{"compound": "Cu1 Y2 Zn3", "space_group": "Pmm2, No. 25", "method": "DFT (r2SCAN)", "atomic volume [A^3/atom]": 19.5}
{"compound": "Al1 Ir1 Sr1", "space_group": "P4/nmm, No. 129", "method": "DFT (r2SCAN)", "magnitude of C_Q(Al) [MHz]": 1.64, "highest-frequency Al NQR line [MHz]": 0.491}